Computed values

Formula & Symmetry & Method & Result \\
\hline
Nb$_{2}$FeAl$_{3}$ & P6$_{3}$/mmc & r²SCAN & field gradient Vzz (Nb) 0.93 ×10²¹ V/m²; field gradient's asymmetry (Nb) 0.00; quadrupole coupling size (Nb) 7.17 MHz; highest NQR line (Nb) 1.20 MHz; field gradient Vzz (Fe) 1.44 ×10²¹ V/m²; field gradient's asymmetry (Fe) 0.00 \\
Ag$_{2}$Ni(BO$_{3}$)$_{2}$ & C2/m & r2SCAN+U & field gradient Vzz (B) 2.64 ×10²¹ V/m²; field gradient's asymmetry (B) 0.08; quadrupole coupling size (B) 2.59 MHz; highest NQR line (B) 1.30 MHz \\
Ca2Ag3TaO6 & C2/m & r²SCAN & field gradient Vzz (Ca) 3.18 ×10²¹ V/m²; field gradient's asymmetry (Ca) 0.02; quadrupole coupling size (Ca) 3.14 MHz; highest NQR line (Ca) 0.673 MHz; field gradient Vzz (Ta) 14.9 ×10²¹ V/m²; field gradient's asymmetry (Ta) 0.03 \\
AgGaI$_{3}$Br & P1 & r2SCAN+rVV10 & field gradient Vzz (Br) 34.9 ×10²¹ V/m²; field gradient's asymmetry (Br) 0.50; quadrupole coupling size (Br) 260 MHz; highest NQR line (Br) 136 MHz \\
Cs$_{2}$HgGeTe$_{4}$ & I$\bar{4}$2m & r2SCAN+rVV10 & field gradient Vzz (Cs) 8.92 ×10²¹ V/m²; field gradient's asymmetry (Cs) 0.49; quadrupole coupling size (Cs) 0.739 MHz; highest NQR line (Cs) 0.154 MHz; field gradient Vzz (Ge) -1.59 ×10²¹ V/m²; field gradient's asymmetry (Ge) 0.00 \\
LiBi2TaS6 & R3 & r²SCAN & field gradient Vzz (Li) 0.045 ×10²¹ V/m²; field gradient's asymmetry (Li) 0.00; quadrupole coupling size (Li) 0.044 MHz; highest NQR line (Li) 0.022 MHz; field gradient Vzz (Ta) 5.79 ×10²¹ V/m²; field gradient's asymmetry (Ta) 0.00 \\
Hf$_{4}$RhIr$_{2}$ & R$\bar{3}$m & r²SCAN & field gradient Vzz (Rh) -0.16 ×10²¹ V/m²; field gradient's asymmetry (Rh) 0.00 \\
Zn$_{3}$FeCr$_{8}$S$_{16}$ & R3m & r²SCAN & field gradient Vzz (Fe) 15.1 ×10²¹ V/m²; field gradient's asymmetry (Fe) 0.00 \\
Ce2BiN & P4/nmm & r2SCAN+rVV10 & field gradient Vzz (Bi) 5.82 ×10²¹ V/m²; field gradient's asymmetry (Bi) 0.18; quadrupole coupling size (Bi) 59.4 MHz; highest NQR line (Bi) 9.87 MHz; field gradient Vzz (N) -0.95 ×10²¹ V/m²; field gradient's asymmetry (N) 0.20 \\
Al$_{4}$SnS$_{7}$ & Pc & r²SCAN & field gradient Vzz (Sn) -14.4 ×10²¹ V/m²; field gradient's asymmetry (Sn) 0.55 \\
IrTeSe & P3m1 & r2SCAN+rVV10 & field gradient Vzz (Te) -8.02 ×10²¹ V/m²; field gradient's asymmetry (Te) 0.00; field gradient Vzz (Se) 3.50 ×10²¹ V/m²; field gradient's asymmetry (Se) 0.00 \\
ScCuAu$_{4}$Al$_{2}$ & R$\bar{3}$m & r²SCAN & field gradient Vzz (Sc) -0.44 ×10²¹ V/m²; field gradient's asymmetry (Sc) 0.00; quadrupole coupling size (Sc) 2.32 MHz; highest NQR line (Sc) 0.496 MHz; field gradient Vzz (Al) 1.41 ×10²¹ V/m²; field gradient's asymmetry (Al) 0.00 \\